1. OsAl (space group Pm3̄m): r2SCAN B0 253 GPa
2. RuOF₄ + AlH(CH₃)₂ → RuH(O)F₃ + Al(CH₃)₂F (gas-phase ligand exchange): ωB97X-D3(BJ) (remark: a species has a lower, rearranged form) ΔSr(T = 298 K, P = 1 bar) 18.9 J/(mol K), zero-point vibrational energy contribution to the heat of reaction 4.9 kJ/mol
3. a parallel bilayer of CdI2-type ZnCl2 on PtS2 in AbC BcA stacking, sites lettered from the bottom, anions in capitals, strained to a common lattice: optB86b-vdW (remark: not checked against measurements) valence-band maximum (VBM) vs. vacuum above the slab -6.352 eV, conduction band edge Ec relative to the vacuum level on the upper side -4.599 eV
4. reaction Rh(Me-amd)(CO)2* → Rh(Me-amd)(CO)* + CO* on Rh(111) precovered with 6.4 CH3 per nm², 1.57 nm² cell, Me-amd: N,N'-dimethylacetamidinate: rev-vdW-DF2 (remark: this method missed its lab check on clean surfaces' barriers; the saddle has no imaginary mode on a rigid slab) Ea from the adsorbed reactant 0.13 eV, change in transition-state energy from the clean surface, with both energies relative to the gas 1.00 eV
5. S at a (101̄3)[12̄10] STGB in hcp Ru, substituting for Ru, 4.5 solute atoms per nm²: LAK + Landauer transport (remark: the same calculation in r2SCAN missed its lab check on pure metals' clean boundaries; may not be converged) added area-specific resistance vs. the undoped boundary 0.271 fΩ m², specific resistance (resistance × area) 0.589 fΩ m², average electron reflection coefficient 51.0 %, ballistic Landauer conductance per unit area 0.8653 ×10¹⁵ S/m²
6. H₃PO₄-induced Ge–O bond rupture in the germanium model cluster GeH(GeH₃)₂–OH in aqueous media, 3 further explicit waters, etchant at 1 mol/L, associative path: ωB97M-V/SMD//B3LYP-D4 (remark: this method missed its lab check; rough, as its top isn't a saddle) common logarithm of the transition-state theory (TST) rate per bond per second in 1 molar etchant at 25 °C 4.0, log10 of the dilute-limit bimolecular TST rate constant per bond in M⁻¹ s⁻¹ at 25 °C 4.0
7. Ti incorporated on the Si sublattice at the CoSi₂/3C-SiC coincidence interface (both crystals (111)-oriented and Si-terminated), one solute atom per 1.10 nm², matched at 9:13 surface cells, rotated by 13.9°, SiC strained by 1.5% and 1.5%: r2SCAN (remark: not checked against measurements; an idealized interface, with no sites tried inside the SiC) E_seg at the most stable segregation site, relative to a substitutional site in bulk CoSi₂ (negative if bound) -0.67 eV
8. Al₂O₃ on (0001)-oriented Al₀.₂₅Ga₀.₇₅N, Al atom (bonded to 4 O at 1.73 to 1.81 Å; 2.2 Å from the defect's centre; 2.6 Å into the amorphous Al2O3 from the interface at the Ga face (0001) of Al0.25Ga0.75N) at an O vacancy (charge +2; 3.0 Å into the amorphous Al2O3 from the interface at the Ga face (0001) of Al0.25Ga0.75N) in a stack: HSE06 ΔSCF (remark: atoms' shifts narrowly missed their lab check; one small model of the interface; the glass has partly ordered; the frozen core made Al's shifts 12% off in test molecules; includes this model's interface dipole) Al 2p binding energy shift referenced to the average in the interior of defect-free Al₀.₂₅Ga₀.₇₅N 1.77 eV